Computed values

MS2 predicts that hexagonal tungsten molybdenum oxide WMoO₄ (No. 187) (-3% biaxial strain in (0001), no Poisson relaxation) has a calculated direct band gap of 1.554 eV.
HSE03 gives monoclinic tin silicide Sn₉Si₇ (No. 8) a calculated direct band gap of 0.292 eV.
LDA (VWN) predicts that Janus SnSSe (ε_biax = +0.5% in the (0001) plane) has a calculated direct band gap of 0.888 eV.
WC predicts that monoclinic yttrium scandium indium nitride Y₆ScInN₈ (No. 12) has a calculated direct band gap of 0.683 eV.